Computed values

Task: estimate the r2SCAN result for ScGe3 (space group Cmcm, orthorhombic).
Answer: net magnetic moment 0.00 μB per atom

Q: What does r2SCAN, from the Fermi surface give for RhBaGeH (space group P4/nmm, tetragonal)?
A: The mean plasma frequency is 1.89 eV.

Task: estimate the r2SCANh result for Zn10Si9As4P12Te4 (space group I-4, tetragonal).
Answer: theoretical least direct gap 1.94 eV, theoretical band gap with spin-orbit coupling 1.82 eV, density 4.24 g/cm³ and energy above competing phases 48 meV/atom

Task: estimate the HSE06+D3 result for ordered W0.25Mo0.75S2 (space group P6_3/mmc, hexagonal).
Answer: theoretical band gap 1.23 eV

Q: What does r2SCAN give for AlRuSc2(110) (space group Fm-3m, cubic)?
A: The work function is 3.80 eV.

Task: estimate the r2SCAN+rVV10 result for SnInAgSe4 (space group I-4, tetragonal).
Answer: density 5.61 g/cm³, energy above competing phases 6 meV/atom and cohesive energy 3.34 eV/atom

Task: estimate the r2SCAN+rVV10 result for Cu3K2S2Br (space group R-3m, rhombohedral).
Answer: shear modulus 12 GPa and Young's modulus 29 GPa

Q: What does r2SCAN+rVV10 give for ordered Cd0.5Zn0.5P2 (space group Pc, monoclinic)?
A: The formation energy is -0.23 eV per atom.